DFT results

Calculations on C8H10N4O2 (space group P21/c) with r2SCAN+rVV10 yield a specific heat at constant volume at 298 K of 1.15 J g⁻¹ K⁻¹.
With DFT (r2SCAN), we obtain for Ag₂ZnF₄ (space group Pbam, No. 55) a ΔE_f of -1.8 eV per atom.
With HSE06+SOC, we obtain for holes in GaNbF6 (space group R-3) a S (600 K, doping 1e+18 cm⁻³) of 755 μV/K, a S (600 K, doping 1e+19 cm⁻³) of 556 μV/K, a S (600 K, doping 1e+20 cm⁻³) of 359 μV/K and a S (600 K, doping 1e+21 cm⁻³) of 170 μV/K.
With r2SCAN+U, we obtain for monoclinic iron phosphate (space group P2₁/c, No. 14) (for T = 300 K) a frequency at which the normalised accumulated lattice thermal conductivity for 100 nm crystallites reaches 50% of 59 cm-1 and a frequency at which the normalised accumulated lattice thermal conductivity for 100 nm crystallites reaches 90% of 215 cm-1.
Calculations on BaPd (space group Cmcm, No. 63) with DFT (r2SCAN) yield an α_a (300 K) of 9.2 ppm/°C, a b-axis CTE at 300 K of 15.2 ppm/°C and a lattice thermal expansion coefficient (1/c)(dc/dT) at 300 K of 27.0 ppm/°C.
Calculations on sanguite (KCuCl3) (space group P21/c) (at 300 K) with r2SCAN+rVV10 yield a phononic part of the thermal conductivity for heat flow along the crystallographic a axis of 0.58 W m⁻¹ K⁻¹, a κ_lat (b axis) of 0.56 W m⁻¹ K⁻¹ and a lattice thermal conductivity κ_l in the c direction of 0.76 W m⁻¹ K⁻¹.
With DFT (r2SCAN), we obtain for LaPd₅ (space group P6/mmm, No. 191) a phonon free energy at 50 K of 22 meV/atom, a phonon free energy at 100 K of 15 meV/atom, a phonon free energy at 200 K of -12 meV/atom, a phonon free energy at 298 K of -50 meV/atom, a phonon free energy at 600 K of -212 meV/atom and a phonon free energy at 1000 K of -486 meV/atom.
Calculations on omeiite (OsAs₂) (space group Pnnm, No. 58) with DFT (r2SCAN) yield a theoretical E_g of 0.8 eV. As measured, it has an optical gap of 0.9 eV (300 K, direct).